Computed values

Calculations on an O atom (bonded to 4 In; 3.27 Å from the defect) at an O vacancy holding two H (charge +2; as one H on metal and a hydroxyl; the missing O was bonded to 2 In and 2 Zn; nearest metals In at 2.0 Å, In at 2.2 Å, Zn at 2.2 Å, Zn at 2.3 Å and Ga at 3.4 Å) in amorphous InGaZnO4 of low density (5.24 g/cm³) with LAK on r2SCAN geometries (remark: such values missed their lab check; a learned potential made the glass; the sign means little, as η is near 1) yield a ¹⁷O quadrupolar coupling constant C_Q of 2.04 MHz.